Q: What does PBEsol give for Cr2BaO4 (I41/amd) (lattice fixed to that of BaMo2O4)?
A: The maximum spin magnetic moment on a single atom is 2.369 Bohr magnetons.

Q: What does r2SCAN+SOC give for LaNiO2 (P4/mmm) (remark: doubtful)?
A: The maximum spin magnetic moment on a single atom is 0.895 Bohr magnetons.

Task: estimate the HSEsol result for UCs2I6 (P-3m1).
Answer: maximum spin magnetic moment on a single atom 2.013 Bohr magnetons

Q: What does r2SCAN give for O (P42/mnm) (under an applied pressure of 4.5 GPa)?
A: The maximum spin magnetic moment on a single atom is 0.659 Bohr magnetons.

Task: estimate the r2SCAN result for VCaRbI2Cl4 (C2) (antiferromagnetic order between adjacent (010) planes).
Answer: maximum spin magnetic moment on a single atom 1.885 Bohr magnetons

Task: estimate the EV93 result for Ta2VO6 (P42/mnm) (+1% biaxial strain in the (001) plane) (remark: not the ground state).
Answer: maximum spin magnetic moment on a single atom 2.432 Bohr magnetons and median energy of optical transitions 1.754 eV

Task: estimate the rev-vdW-DF2+U result for Cu2MnSiS3Se (Cm).
Answer: maximum spin magnetic moment on a single atom 4.548 Bohr magnetons

Task: estimate the r2SCAN result for ErRbS2 (R-3m) (under an applied pressure of 2 GPa).
Answer: maximum spin magnetic moment on a single atom 2.803 Bohr magnetons

Task: estimate the PBEsol result for SmHO2 (P21/m).
Answer: maximum spin magnetic moment on a single atom 4.947 Bohr magnetons

Q: What does HSE06 give for In2MoNaF6 (Fm-3m)?
A: The maximum spin magnetic moment on a single atom is 2.596 Bohr magnetons.

Q: What does HSE06 give for SnVTa2Se8 (P3m1) (uniaxial [11-20] strain of -3%, laterally clamped)?
A: The maximum spin magnetic moment on a single atom is 1.733 Bohr magnetons.

Task: estimate the HSE06 result for FeLuNO (P4/mmm) (parallel spins).
Answer: maximum spin magnetic moment on a single atom 3.418 Bohr magnetons

Q: What does M08-SO give for C14H24N2NiO15P4 (C2/c) (at 1 GPa)?
A: The maximum spin magnetic moment on a single atom is 1.732 Bohr magnetons.

Q: What does HSE06 give for CuMnS2 (R-3m)?
A: The maximum spin magnetic moment on a single atom is 2.099 Bohr magnetons.

Q: What does LDA give for CrScNa2Se4 (P2/m) (parallel spins)?
A: The maximum spin magnetic moment on a single atom is 2.800 Bohr magnetons.

Task: estimate the PBEsol+SOC result for KNaMnH6 (F-43m).
Answer: maximum spin magnetic moment on a single atom 3.038 Bohr magnetons and largest magnitude of the atomic orbital moment μL 0.002 Bohr magnetons